Relaxed structures from a DFT study of Ti at the Σ5 (210)[001] symmetric tilt grain boundary in bcc W

They can include metastable forms and reference structures, such as a clean host or a free molecule. Learned potentials proposed many of the starting structures, and made any amorphous part.

A periodic cell (TiW145), relaxed in r2SCAN with the first 21 atoms held:
146
Lattice="12.676 0 0 0 7.0861 0 0 0 26.4684" pbc="T T T"
W 3.169 1.642 0
W 10.769 1.749 0.143
W 0.669 1.755 0.319
W 5.544 4.136 1.034
W 2.366 4.169 1.057
W 8.754 4.179 1.052
W 11.907 4.211 1.064
W 7.132 6.47 1.429
W 4.016 6.428 1.463
W 10.299 6.393 1.517
W 0.834 6.362 1.565
W 5.504 6.362 24.903
W 2.322 6.428 25.006
W 8.715 6.393 24.951
W 11.882 6.47 25.039
W 0.794 4.136 25.435
W 3.972 4.169 25.412
W 7.107 4.211 25.404
W 10.26 4.179 25.416
W 5.669 1.755 26.15
W 8.245 1.749 26.325
W 5.565 1.444 2.296
W 8.789 1.417 2.394
W 2.386 1.397 2.486
W 11.905 1.382 2.523
W 0.803 3.532 3.139
W 3.97 3.547 3.105
W 10.341 3.545 3.122
W 7.162 3.552 3.094
W 5.574 5.704 3.704
W 8.741 5.697 3.742
W 2.4 5.682 3.765
W 11.908 5.679 3.786
W 0.815 0.697 4.532
W 3.994 0.702 4.483
W 7.154 0.708 4.457
W 10.319 0.702 4.515
W 2.399 2.838 5.239
W 5.57 2.842 5.183
W 8.741 2.841 5.207
W 11.907 2.841 5.263
W 0.816 4.969 5.916
W 3.985 4.969 5.881
W 7.155 4.974 5.87
W 10.324 4.97 5.902
W 5.571 0.008 6.578
W 8.739 0.006 6.604
W 2.401 7.085 6.626
W 11.908 7.082 6.652
W 3.983 2.121 7.333
W 7.155 2.124 7.314
W 0.815 2.122 7.358
W 10.325 2.123 7.355
W 2.402 4.254 8.019
W 5.57 4.251 7.969
W 8.738 4.253 7.994
W 11.909 4.253 8.05
W 3.984 6.391 8.716
W 7.153 6.396 8.698
W 10.33 6.389 8.748
W 0.815 6.392 8.782
W 5.573 1.411 9.447
W 2.406 1.401 9.485
W 8.732 1.407 9.469
W 11.9 1.392 9.523
W 0.824 3.533 10.142
W 4.002 3.549 10.107
W 7.138 3.561 10.094
W 10.308 3.55 10.129
W 5.567 5.707 10.709
W 8.717 5.692 10.748
W 2.465 5.667 10.822
W 11.882 5.634 10.937
W 3.946 0.696 11.711
W 7.17 0.732 11.676
W 10.363 0.663 11.765
Ti 0.788 0.624 11.867
W 2.429 2.933 12.191
W 5.566 2.88 12.17
W 8.701 2.924 12.177
W 11.881 2.979 12.213
W 6.986 5.335 12.918
W 4.413 5.349 13.085
W 9.476 5.446 13.238
W 1.89 5.32 13.347
W 11.977 5.319 13.554
W 0.77 2.868 14.299
W 3.927 2.917 14.29
W 10.305 2.911 14.295
W 7.13 2.951 14.269
W 5.549 0.614 14.663
W 8.655 0.66 14.697
W 2.392 0.695 14.772
W 11.831 0.728 14.815
W 7.113 5.642 15.534
W 3.886 5.668 15.627
W 0.768 5.716 15.744
W 10.281 5.692 15.724
W 5.515 3.536 16.331
W 8.705 3.54 16.342
W 2.334 3.546 16.361
W 11.87 3.562 16.375
W 7.101 1.384 16.942
W 0.765 1.413 17.027
W 3.932 1.392 16.977
W 10.276 1.408 17.006
W 2.354 6.387 17.748
W 5.521 6.379 17.694
W 8.681 6.387 17.719
W 11.861 6.392 17.767
W 3.933 4.248 18.443
W 7.105 4.248 18.422
W 0.766 4.25 18.496
W 10.276 4.251 18.476
W 2.351 2.118 19.138
W 5.52 2.116 19.108
W 8.689 2.12 19.12
W 11.858 2.121 19.154
W 3.935 7.083 19.837
W 7.104 7.082 19.816
W 0.766 0.006 19.89
W 10.274 0.004 19.866
W 2.352 4.968 20.585
W 5.521 4.967 20.553
W 8.69 4.97 20.568
W 11.86 4.971 20.599
W 3.937 2.836 21.229
W 7.105 2.839 21.208
W 0.766 2.841 21.286
W 10.271 2.839 21.261
W 5.521 0.695 21.935
W 2.343 0.701 21.986
W 8.694 0.699 21.957
W 11.86 0.707 22.011
W 3.939 5.683 22.701
W 7.106 5.677 22.682
W 10.275 5.694 22.727
W 0.766 5.704 22.764
W 5.535 3.531 23.331
W 8.673 3.545 23.347
W 2.368 3.547 23.364
W 11.852 3.55 23.376
W 7.107 1.381 23.946
W 3.952 1.397 23.983
W 10.224 1.415 24.073
W 0.774 1.444 24.173

A periodic cell (TiW145), relaxed in r2SCAN with the first 21 atoms held:
146
Lattice="12.676 0 0 0 7.0861 0 0 0 26.4684" pbc="T T T"
W 3.169 1.642 0
W 10.769 1.749 0.143
W 0.669 1.755 0.319
W 5.544 4.136 1.034
W 2.366 4.169 1.057
W 8.754 4.179 1.052
W 11.907 4.211 1.064
W 7.132 6.47 1.429
W 4.016 6.428 1.463
W 10.299 6.393 1.517
W 0.834 6.362 1.565
W 5.504 6.362 24.903
W 2.322 6.428 25.006
W 8.715 6.393 24.951
W 11.882 6.47 25.039
W 0.794 4.136 25.435
W 3.972 4.169 25.412
W 7.107 4.211 25.404
W 10.26 4.179 25.416
W 5.669 1.755 26.15
W 8.245 1.749 26.325
W 5.563 1.443 2.297
W 8.789 1.415 2.395
W 2.386 1.395 2.486
W 11.905 1.38 2.522
W 0.802 3.529 3.138
W 3.968 3.545 3.104
W 7.161 3.549 3.093
W 10.34 3.543 3.121
W 5.572 5.701 3.704
W 8.739 5.692 3.741
W 2.399 5.68 3.767
W 11.907 5.677 3.787
W 0.814 0.694 4.532
W 3.993 0.699 4.484
W 7.152 0.704 4.458
W 10.317 0.698 4.514
W 2.398 2.835 5.238
W 5.569 2.837 5.184
W 8.739 2.836 5.209
W 11.906 2.838 5.26
W 0.814 4.965 5.915
W 3.984 4.964 5.882
W 7.153 4.967 5.872
W 10.321 4.966 5.901
W 5.569 0.001 6.577
W 2.398 7.082 6.629
W 8.735 7.084 6.6
W 11.906 7.08 6.653
W 3.984 2.115 7.334
W 7.151 2.116 7.314
W 0.812 2.116 7.359
W 10.317 2.116 7.353
W 2.401 4.248 8.022
W 5.569 4.245 7.969
W 8.732 4.247 7.993
W 11.903 4.246 8.048
W 3.975 6.386 8.717
W 7.15 6.393 8.708
W 10.331 6.384 8.746
W 0.812 6.381 8.771
W 5.557 1.408 9.443
W 2.39 1.395 9.491
W 8.739 1.401 9.462
W 11.91 1.384 9.528
W 0.818 3.541 10.134
W 3.997 3.547 10.108
W 7.137 3.527 10.104
W 10.303 3.542 10.127
W 5.552 5.688 10.704
W 8.728 5.673 10.742
W 2.442 5.674 10.835
W 11.899 5.646 10.935
W 3.965 0.711 11.705
W 0.789 0.625 11.802
Ti 7.158 0.683 11.777
W 10.335 0.675 11.758
W 2.408 2.932 12.181
W 5.543 2.895 12.183
W 8.72 2.922 12.187
W 11.884 2.961 12.2
W 7.016 5.248 12.893
W 4.443 5.399 13.097
W 9.511 5.461 13.224
W 1.921 5.361 13.38
W 12.01 5.343 13.545
W 0.772 2.886 14.299
W 3.919 2.935 14.286
W 7.13 2.927 14.262
W 10.313 2.924 14.292
W 5.533 0.64 14.694
W 2.378 0.704 14.748
W 8.683 0.676 14.728
W 11.855 0.732 14.793
W 7.113 5.657 15.517
W 3.892 5.68 15.638
W 10.29 5.695 15.716
W 0.772 5.713 15.756
W 5.516 3.547 16.329
W 8.707 3.549 16.339
W 2.337 3.552 16.359
W 11.874 3.563 16.373
W 7.105 1.392 16.949
W 0.768 1.418 17.022
W 3.937 1.402 16.98
W 10.278 1.412 17.005
W 2.357 6.395 17.748
W 5.525 6.387 17.697
W 8.683 6.392 17.718
W 11.861 6.397 17.767
W 3.936 4.255 18.445
W 7.107 4.255 18.416
W 0.769 4.254 18.498
W 10.277 4.256 18.473
W 2.353 2.123 19.137
W 5.522 2.122 19.108
W 8.691 2.126 19.12
W 11.86 2.126 19.151
W 3.938 0.002 19.839
W 7.107 0 19.816
W 0.767 0.01 19.89
W 10.276 0.008 19.866
W 2.353 4.972 20.585
W 5.523 4.971 20.552
W 8.692 4.974 20.567
W 11.861 4.975 20.598
W 3.938 2.84 21.23
W 7.106 2.843 21.207
W 0.767 2.843 21.286
W 10.273 2.842 21.26
W 5.522 0.698 21.935
W 2.344 0.704 21.986
W 8.695 0.703 21.957
W 11.861 0.71 22.01
W 3.939 5.685 22.702
W 7.107 5.68 22.682
W 10.276 5.696 22.727
W 0.767 5.706 22.763
W 5.536 3.532 23.33
W 8.674 3.546 23.346
W 2.369 3.549 23.363
W 11.853 3.552 23.376
W 7.108 1.382 23.947
W 3.953 1.399 23.983
W 10.225 1.417 24.073
W 0.775 1.445 24.173

A periodic cell (TiW145), relaxed in r2SCAN with the first 21 atoms held:
146
Lattice="12.676 0 0 0 7.0861 0 0 0 26.4684" pbc="T T T"
W 3.169 1.642 0
W 10.769 1.749 0.143
W 0.669 1.755 0.319
W 5.544 4.136 1.034
W 2.366 4.169 1.057
W 8.754 4.179 1.052
W 11.907 4.211 1.064
W 7.132 6.47 1.429
W 4.016 6.428 1.463
W 10.299 6.393 1.517
W 0.834 6.362 1.565
W 5.504 6.362 24.903
W 2.322 6.428 25.006
W 8.715 6.393 24.951
W 11.882 6.47 25.039
W 0.794 4.136 25.435
W 3.972 4.169 25.412
W 7.107 4.211 25.404
W 10.26 4.179 25.416
W 5.669 1.755 26.15
W 8.245 1.749 26.325
W 5.564 1.444 2.296
W 8.789 1.416 2.395
W 2.386 1.396 2.487
W 11.905 1.381 2.522
W 0.803 3.531 3.138
W 3.969 3.546 3.106
W 10.341 3.545 3.122
W 7.162 3.55 3.092
W 5.573 5.702 3.703
W 8.741 5.695 3.742
W 2.399 5.681 3.766
W 11.908 5.678 3.787
W 0.815 0.696 4.535
W 3.993 0.699 4.482
W 7.153 0.708 4.459
W 10.318 0.699 4.512
W 2.399 2.836 5.24
W 5.569 2.839 5.183
W 8.741 2.839 5.207
W 11.907 2.84 5.261
W 0.816 4.965 5.916
W 3.985 4.966 5.883
W 7.154 4.97 5.87
W 10.323 4.97 5.902
W 5.569 0.004 6.575
W 8.738 0.004 6.603
W 2.4 7.08 6.627
W 11.907 7.082 6.655
W 3.983 2.117 7.328
W 7.151 2.122 7.319
W 10.322 2.12 7.348
W 0.817 2.116 7.367
W 2.403 4.248 8.024
W 5.566 4.248 7.966
W 8.736 4.252 7.993
W 11.908 4.248 8.051
W 3.98 6.392 8.729
W 7.155 6.393 8.696
W 0.811 6.381 8.769
W 10.33 6.388 8.751
W 5.576 1.412 9.439
W 2.391 1.396 9.488
W 8.74 1.406 9.467
W 11.902 1.384 9.531
W 0.822 3.544 10.142
W 3.998 3.522 10.117
W 10.306 3.544 10.126
W 7.135 3.564 10.095
W 5.572 5.696 10.7
W 2.436 5.659 10.825
W 8.719 5.691 10.752
W 11.894 5.645 10.941
W 7.155 0.74 11.662
W 0.804 0.634 11.789
Ti 3.963 0.663 11.807
W 10.353 0.66 11.774
W 2.402 2.922 12.193
W 5.581 2.889 12.18
W 8.703 2.932 12.176
W 11.878 2.956 12.202
W 6.968 5.369 12.925
W 4.385 5.257 13.056
W 9.466 5.441 13.245
W 1.872 5.353 13.354
W 11.976 5.334 13.551
W 0.763 2.879 14.301
W 3.922 2.898 14.286
W 10.307 2.914 14.291
W 7.137 2.958 14.269
W 5.552 0.618 14.685
W 8.664 0.666 14.701
W 2.35 0.702 14.775
W 11.839 0.727 14.797
W 7.119 5.65 15.539
W 3.879 5.681 15.612
W 10.287 5.694 15.723
W 0.765 5.705 15.751
W 5.515 3.543 16.328
W 8.707 3.542 16.343
W 2.333 3.548 16.357
W 11.868 3.559 16.375
W 7.1 1.388 16.942
W 0.766 1.412 17.025
W 3.933 1.397 16.981
W 10.275 1.408 17.005
W 2.358 6.388 17.745
W 5.52 6.381 17.694
W 8.681 6.388 17.72
W 11.86 6.394 17.77
W 7.105 4.249 18.421
W 3.934 4.251 18.44
W 0.768 4.25 18.495
W 10.275 4.252 18.478
W 2.352 2.12 19.137
W 5.52 2.119 19.107
W 8.689 2.121 19.119
W 11.858 2.122 19.153
W 3.936 7.084 19.837
W 7.104 7.083 19.815
W 0.767 0.006 19.889
W 10.274 0.005 19.867
W 2.352 4.969 20.584
W 5.521 4.968 20.552
W 8.69 4.971 20.567
W 11.86 4.972 20.599
W 3.937 2.838 21.228
W 7.105 2.839 21.207
W 0.767 2.841 21.285
W 10.272 2.84 21.262
W 5.521 0.696 21.934
W 2.343 0.702 21.985
W 8.694 0.7 21.957
W 11.86 0.707 22.011
W 3.939 5.683 22.701
W 7.106 5.678 22.681
W 10.275 5.694 22.728
W 0.767 5.705 22.764
W 5.535 3.531 23.33
W 8.673 3.545 23.346
W 2.368 3.548 23.363
W 11.852 3.55 23.376
W 7.107 1.381 23.947
W 3.952 1.398 23.983
W 10.224 1.416 24.074
W 0.774 1.445 24.173

A periodic cell (TiW145), relaxed in r2SCAN with the first 21 atoms held:
146
Lattice="12.676 0 0 0 7.0861 0 0 0 26.4684" pbc="T T T"
W 3.169 1.642 0
W 10.769 1.749 0.143
W 0.669 1.755 0.319
W 5.544 4.136 1.034
W 2.366 4.169 1.057
W 8.754 4.179 1.052
W 11.907 4.211 1.064
W 7.132 6.47 1.429
W 4.016 6.428 1.463
W 10.299 6.393 1.517
W 0.834 6.362 1.565
W 5.504 6.362 24.903
W 2.322 6.428 25.006
W 8.715 6.393 24.951
W 11.882 6.47 25.039
W 0.794 4.136 25.435
W 3.972 4.169 25.412
W 7.107 4.211 25.404
W 10.26 4.179 25.416
W 5.669 1.755 26.15
W 8.245 1.749 26.325
W 5.562 1.444 2.296
W 8.789 1.418 2.395
W 2.386 1.397 2.485
W 11.905 1.383 2.523
W 0.802 3.532 3.138
W 3.968 3.548 3.106
W 10.339 3.546 3.122
W 7.16 3.551 3.092
W 5.571 5.704 3.705
W 8.739 5.696 3.74
W 2.398 5.683 3.767
W 11.906 5.679 3.786
W 0.812 0.699 4.536
W 3.991 0.702 4.482
W 7.152 0.709 4.458
W 10.317 0.701 4.512
W 2.397 2.839 5.239
W 5.568 2.842 5.183
W 8.739 2.841 5.207
W 11.905 2.842 5.263
W 0.812 4.968 5.917
W 3.982 4.97 5.883
W 7.151 4.973 5.868
W 10.32 4.972 5.902
W 2.396 0 6.63
W 5.566 0.008 6.577
W 8.735 0.005 6.599
W 11.903 7.083 6.652
W 3.979 2.121 7.329
W 7.151 2.125 7.317
W 10.318 2.125 7.346
W 0.807 2.121 7.369
W 2.397 4.252 8.024
W 5.565 4.252 7.969
W 8.734 4.256 7.989
W 11.902 4.253 8.052
W 3.976 6.392 8.718
W 7.147 6.395 8.694
W 0.811 6.385 8.771
W 10.327 6.397 8.761
W 5.56 1.413 9.447
W 2.399 1.398 9.493
W 8.724 1.411 9.459
W 11.911 1.394 9.527
W 0.816 3.55 10.143
W 3.995 3.547 10.108
W 10.299 3.534 10.132
W 7.133 3.565 10.094
W 5.558 5.706 10.707
W 8.703 5.687 10.744
W 2.448 5.676 10.831
W 11.912 5.638 10.941
W 3.951 0.7 11.718
W 7.171 0.731 11.66
W 0.777 0.629 11.791
Ti 10.344 0.657 11.846
W 2.412 2.915 12.182
W 5.559 2.882 12.171
W 8.681 2.924 12.185
W 11.876 2.981 12.211
W 6.988 5.345 12.916
W 4.413 5.351 13.086
W 9.493 5.352 13.217
W 1.895 5.347 13.365
W 11.996 5.328 13.555
W 0.771 2.874 14.301
W 3.924 2.917 14.285
W 7.125 2.947 14.271
W 10.31 2.893 14.296
W 5.541 0.614 14.667
W 2.387 0.691 14.743
W 8.66 0.656 14.718
W 11.876 0.727 14.822
W 7.121 5.642 15.527
W 3.889 5.668 15.629
W 10.296 5.699 15.712
W 0.778 5.703 15.758
W 5.516 3.534 16.331
W 8.709 3.54 16.343
W 2.338 3.541 16.358
W 11.873 3.559 16.376
W 7.107 1.381 16.939
W 0.77 1.41 17.026
W 3.938 1.391 16.976
W 10.28 1.406 17.01
W 2.36 6.386 17.748
W 5.525 6.377 17.693
W 8.686 6.383 17.72
W 11.862 6.39 17.77
W 3.937 4.247 18.445
W 7.109 4.245 18.418
W 0.77 4.247 18.498
W 10.279 4.25 18.475
W 2.355 2.117 19.138
W 5.524 2.114 19.106
W 8.692 2.118 19.12
W 11.861 2.119 19.154
W 3.94 7.082 19.838
W 7.108 7.079 19.814
W 0.769 0.004 19.89
W 10.277 0.002 19.867
W 2.355 4.967 20.585
W 5.523 4.965 20.552
W 8.693 4.968 20.568
W 11.863 4.969 20.599
W 3.939 2.835 21.23
W 7.107 2.837 21.207
W 0.769 2.839 21.287
W 10.273 2.837 21.262
W 5.523 0.694 21.935
W 2.345 0.7 21.986
W 8.696 0.698 21.957
W 11.861 0.706 22.011
W 3.941 5.681 22.701
W 7.107 5.676 22.681
W 10.276 5.693 22.728
W 0.768 5.703 22.764
W 5.537 3.53 23.33
W 8.674 3.544 23.346
W 2.37 3.546 23.364
W 11.853 3.549 23.376
W 7.109 1.38 23.947
W 3.953 1.397 23.983
W 10.225 1.415 24.074
W 0.775 1.443 24.173

A periodic cell (TiW145), relaxed in r2SCAN with the first 21 atoms held:
146
Lattice="12.676 0 0 0 7.0861 0 0 0 26.4684" pbc="T T T"
W 3.169 1.642 0
W 10.769 1.749 0.143
W 0.669 1.755 0.319
W 5.544 4.136 1.034
W 2.366 4.169 1.057
W 8.754 4.179 1.052
W 11.907 4.211 1.064
W 7.132 6.47 1.429
W 4.016 6.428 1.463
W 10.299 6.393 1.517
W 0.834 6.362 1.565
W 5.504 6.362 24.903
W 2.322 6.428 25.006
W 8.715 6.393 24.951
W 11.882 6.47 25.039
W 0.794 4.136 25.435
W 3.972 4.169 25.412
W 7.107 4.211 25.404
W 10.26 4.179 25.416
W 5.669 1.755 26.15
W 8.245 1.749 26.325
W 5.564 1.444 2.297
W 8.789 1.416 2.396
W 2.386 1.395 2.486
W 11.906 1.38 2.523
W 0.803 3.529 3.139
W 3.969 3.545 3.106
W 7.161 3.55 3.094
W 10.34 3.543 3.122
W 5.571 5.702 3.706
W 8.739 5.694 3.742
W 2.399 5.68 3.769
W 11.908 5.676 3.788
W 0.814 0.693 4.534
W 3.992 0.698 4.485
W 7.151 0.705 4.458
W 10.317 0.697 4.513
W 2.398 2.834 5.242
W 5.568 2.838 5.184
W 8.739 2.837 5.207
W 11.907 2.837 5.262
W 0.815 4.964 5.918
W 3.983 4.964 5.886
W 7.151 4.969 5.873
W 10.322 4.967 5.902
W 5.567 0.002 6.582
W 8.735 0.001 6.602
W 2.399 7.08 6.636
W 11.908 7.079 6.654
W 3.982 2.114 7.333
W 7.15 2.117 7.317
W 10.32 2.116 7.349
W 0.813 2.112 7.363
W 2.401 4.244 8.032
W 5.566 4.246 7.976
W 8.733 4.248 7.991
W 11.905 4.244 8.048
W 3.977 6.381 8.727
W 7.143 6.388 8.708
W 10.327 6.383 8.748
W 0.814 6.375 8.779
W 5.564 1.411 9.443
W 2.399 1.388 9.503
W 8.731 1.403 9.463
W 11.906 1.382 9.525
W 0.814 3.532 10.139
W 4 3.543 10.117
W 10.302 3.536 10.124
W 7.138 3.555 10.095
W 5.561 5.71 10.732
W 8.728 5.689 10.742
W 11.881 5.645 10.926
W 2.452 5.666 10.868
W 3.944 0.688 11.706
W 7.156 0.723 11.672
W 0.79 0.603 11.809
W 10.346 0.663 11.762
W 5.57 2.846 12.169
W 2.407 2.921 12.187
W 8.706 2.909 12.174
W 11.876 2.948 12.198
W 7.06 5.324 12.903
Ti 4.497 5.24 13.119
W 9.549 5.431 13.22
W 1.978 5.326 13.42
W 12.072 5.338 13.528
W 0.77 2.873 14.299
W 3.903 2.863 14.288
W 10.313 2.92 14.29
W 7.124 2.97 14.258
W 5.551 0.641 14.687
W 8.669 0.656 14.689
W 2.373 0.688 14.758
W 11.845 0.722 14.791
W 7.098 5.659 15.512
W 3.887 5.691 15.65
W 10.298 5.693 15.706
W 0.767 5.707 15.764
W 8.705 3.547 16.334
W 5.503 3.553 16.316
W 2.334 3.55 16.356
W 11.874 3.559 16.371
W 7.102 1.393 16.928
W 0.768 1.415 17.024
W 3.937 1.405 16.989
W 10.275 1.41 16.998
W 2.362 6.393 17.743
W 5.524 6.388 17.695
W 8.684 6.392 17.713
W 11.861 6.396 17.767
W 3.936 4.254 18.447
W 7.106 4.254 18.409
W 0.769 4.252 18.498
W 10.276 4.255 18.47
W 2.352 2.122 19.138
W 5.522 2.124 19.104
W 8.69 2.127 19.113
W 11.858 2.125 19.149
W 3.938 0.001 19.84
W 7.107 0.001 19.808
W 0.765 0.009 19.89
W 10.274 0.008 19.862
W 2.353 4.973 20.584
W 5.523 4.971 20.55
W 8.69 4.974 20.564
W 11.86 4.974 20.596
W 3.938 2.84 21.23
W 7.107 2.844 21.204
W 0.766 2.843 21.285
W 10.271 2.843 21.258
W 5.523 0.699 21.933
W 2.343 0.704 21.986
W 8.695 0.703 21.954
W 11.86 0.71 22.009
W 3.94 5.685 22.702
W 7.107 5.681 22.68
W 10.275 5.697 22.726
W 0.767 5.706 22.763
W 5.536 3.533 23.329
W 8.674 3.547 23.345
W 2.369 3.55 23.363
W 11.852 3.553 23.374
W 7.108 1.383 23.946
W 3.953 1.399 23.982
W 10.224 1.417 24.073
W 0.773 1.446 24.172

A periodic cell (TiW145), relaxed in r2SCAN with the first 21 atoms held:
146
Lattice="12.676 0 0 0 7.0861 0 0 0 26.4684" pbc="T T T"
W 3.169 1.642 0
W 10.769 1.749 0.143
W 0.669 1.755 0.319
W 5.544 4.136 1.034
W 2.366 4.169 1.057
W 8.754 4.179 1.052
W 11.907 4.211 1.064
W 7.132 6.47 1.429
W 4.016 6.428 1.463
W 10.299 6.393 1.517
W 0.834 6.362 1.565
W 5.504 6.362 24.903
W 2.322 6.428 25.006
W 8.715 6.393 24.951
W 11.882 6.47 25.039
W 0.794 4.136 25.435
W 3.972 4.169 25.412
W 7.107 4.211 25.404
W 10.26 4.179 25.416
W 5.669 1.755 26.15
W 8.245 1.749 26.325
W 5.562 1.444 2.296
W 8.789 1.417 2.395
W 2.384 1.396 2.487
W 11.904 1.382 2.523
W 0.801 3.531 3.139
W 3.967 3.547 3.107
W 10.339 3.546 3.123
W 7.16 3.551 3.093
W 5.571 5.703 3.705
W 8.738 5.696 3.742
W 2.397 5.682 3.768
W 11.905 5.679 3.789
W 0.812 0.697 4.535
W 3.99 0.7 4.483
W 7.15 0.708 4.458
W 10.315 0.701 4.514
W 2.394 2.838 5.241
W 5.566 2.841 5.183
W 8.737 2.84 5.208
W 11.904 2.841 5.264
W 0.811 4.968 5.918
W 3.98 4.968 5.885
W 7.15 4.972 5.872
W 10.319 4.971 5.904
W 5.565 0.005 6.579
W 8.733 0.003 6.604
W 2.394 7.085 6.632
W 11.902 7.084 6.66
W 3.978 2.118 7.332
W 7.148 2.121 7.316
W 0.808 2.119 7.366
W 10.316 2.122 7.352
W 2.396 4.25 8.026
W 5.564 4.248 7.971
W 8.732 4.252 7.995
W 11.901 4.25 8.059
W 3.976 6.388 8.721
W 7.152 6.391 8.707
W 0.808 6.382 8.777
W 10.323 6.386 8.753
W 5.562 1.41 9.444
W 2.392 1.395 9.492
W 8.729 1.41 9.457
W 11.897 1.388 9.542
W 0.815 3.54 10.145
W 3.993 3.542 10.11
W 7.131 3.557 10.096
W 10.291 3.55 10.138
W 5.552 5.7 10.709
W 2.442 5.674 10.838
W 8.707 5.702 10.76
W 11.88 5.657 10.955
W 3.956 0.69 11.716
W 7.154 0.715 11.667
W 0.792 0.618 11.805
W 10.345 0.663 11.755
W 2.41 2.908 12.182
W 5.559 2.871 12.168
W 8.685 2.859 12.17
W 11.874 2.969 12.21
W 6.989 5.328 12.916
W 4.421 5.338 13.09
Ti 9.487 5.266 13.24
W 1.874 5.339 13.363
W 11.989 5.327 13.56
W 0.773 2.873 14.302
W 3.925 2.913 14.285
W 10.322 2.857 14.297
W 7.138 2.966 14.26
W 5.542 0.613 14.661
W 2.38 0.688 14.746
W 8.665 0.665 14.717
W 11.859 0.718 14.804
W 7.134 5.657 15.519
W 3.888 5.671 15.622
W 10.297 5.705 15.712
W 0.78 5.7 15.757
W 5.52 3.539 16.324
W 8.719 3.549 16.333
W 2.34 3.541 16.357
W 11.875 3.558 16.374
W 7.111 1.388 16.928
W 0.772 1.409 17.024
W 3.941 1.393 16.974
W 10.28 1.411 17.013
W 2.36 6.388 17.746
W 5.527 6.381 17.69
W 8.688 6.386 17.717
W 11.859 6.391 17.762
W 3.939 4.249 18.44
W 7.111 4.249 18.411
W 0.771 4.248 18.497
W 10.28 4.252 18.475
W 2.356 2.119 19.136
W 5.525 2.118 19.103
W 8.693 2.121 19.117
W 11.863 2.12 19.152
W 3.942 7.085 19.835
W 7.108 7.083 19.809
W 0.77 0.005 19.889
W 10.278 0.003 19.865
W 5.525 4.968 20.55
W 2.357 4.968 20.582
W 8.693 4.971 20.565
W 11.863 4.971 20.597
W 3.941 2.837 21.227
W 7.108 2.84 21.205
W 0.77 2.841 21.285
W 10.275 2.839 21.261
W 5.524 0.696 21.933
W 2.346 0.701 21.984
W 8.696 0.7 21.955
W 11.862 0.707 22.01
W 3.941 5.683 22.7
W 7.108 5.678 22.68
W 10.277 5.694 22.727
W 0.769 5.704 22.763
W 5.537 3.531 23.329
W 8.675 3.545 23.345
W 2.37 3.547 23.362
W 11.854 3.55 23.375
W 7.109 1.381 23.946
W 3.954 1.397 23.982
W 10.225 1.416 24.073
W 0.775 1.444 24.172
